Calculated properties

Formula	Space group	Theory	Remark	Electron effective mass [mₑ]
RbInAsH	P3m1	r²SCAN	-	0.10
Li2Lu2STe3	C2	PBEsol	-	0.76
K4H4TeS3	P1	r²SCAN	-	0.41
SnZn3Se3Te	P3m1	LDA	doubtful: the gap is so narrow that the bands may be inverted	0.68
Mg2Si2As3P	C2	SCAN+rVV10	-	0.34
In2Te5 (diindium pentatelluride)	I4/m	r²SCAN	doubtful	0.32
Mg5Se2STe2	Cm	MS0	-	0.24
CsKGaInCl6	R3	optB88-vdW	-	0.42
BaSnSSe	Pmm2	HSE06	-	0.44
Be4Te3S	Pm	r²SCAN+D3(BJ)	-	0.44
NaIn2GaBr4	P2/m	LDA	-	0.22
ZrHfS3Se	P3m1	rev-vdW-DF2	-	0.61
SrGeSb2O8	C2/m	PBEsol	-	0.36
MgSnCl6	R-3	r²SCAN	-	0.78
CaMg5N2Bi2	I4/mmm	PBEsol	-	0.04
Rb2TeBrCl5	Cm	PBEsol	doubtful	0.60